[HSE06 on r2SCAN geometries] R3m InGaZnO₄ with 25% of the Zn atoms replaced by Pb (3.1×10²¹ cm⁻³), crystal with separate Ga and Zn layers, neutral dopants in a periodic supercell, undoped r2SCAN lattice parameters, C_s site symmetry, without SOC (remark: not checked against measurements): theoretical undoped host band gap = 2.996 eV
[HSE06 on r2SCAN geometries] cubic SrTiO₃ (Pm-3m) containing 2.1×10²¹ cm⁻³ substitutional F on O sites (4.17% site fraction), neutral dopants on a regular lattice, r2SCAN cell of the dopant-free crystal, SOC off (remark: not checked against measurements): theoretical undoped host band gap = 3.307 eV
[TASK on r2SCAN geometries] Ti-doped Si (Fd-3m, 3.9×10²⁰ cm⁻³, 0.781 at.% substitutional Ti), neutral dopants on a regular lattice, r2SCAN cell of the dopant-free crystal, SOC off (remark: not checked against measurements): theoretical undoped host band gap = 1.024 eV, theoretical gap between occupied and unoccupied bands of the doped supercell at the sampled k-points = 0.969 eV